Q: What does r²SCAN give for the (110) surface of rock-salt YS [Fm-3m] (ending in YS over YS)?
A: The outward relaxation of surface Y atoms relative to the slab center is -0.19 Å and the outward relaxation of surface S atoms relative to the slab center is 0.07 Å.

Q: What does r²SCAN give for the (100) surface of NiIrO4 [I41md] (ending in O over NiIrO2)?
A: The surface energy per unit area is 1.32 J m⁻².

Q: What does HSE06 give for the (10-1) surface of CsWCl6 [C2/c] (ending in Cl over Cl and Cl, from the bulk band edges)?
A: The electron affinity χ is 5.26 eV.

Q: What does r2SCAN+rVV10 give for orthorhombic Te2SO7 [Pmn21]?
A: The E_exf is 45.6 meV Å⁻², the E_exf is 93 meV/atom and the exfoliation energy of the unrelaxed monolayer is 65.1 meV Å⁻².

Task: estimate the DD-RSH-CAM result for an O self-interstitial (O_i) in α-quartz GeO2 [P3121] (remark: further charges may be stable).
Answer: (-/2-) charge transition level above the VBM 5.89 eV and (-/2-) charge transition level below the CBM 2.04 eV

Q: What does DD-RSH-CAM give for the O vacancy (VO) in trigonal BiSnSbO6 [P-31c] (remark: further charges may be stable)?
A: The (2+/0) charge transition level above the VBM is 2.39 eV, the (2+/0) charge transition level below the CBM is 1.82 eV, the (0/2-) charge transition level above the VBM is 3.69 eV and the (0/2-) charge transition level below the CBM is 0.52 eV.

Q: What does r²SCAN give for tetragonal YCu2O4 (101) [I41/a] (O termination above YO)?
A: The work function Φ is 4.61 eV.

Q: What does HSE06 give for the (001) surface of In7GaO12 [C2/c] (ending in In over In2O6, from the bulk band edges)?
A: The ionisation energy is 6.79 eV.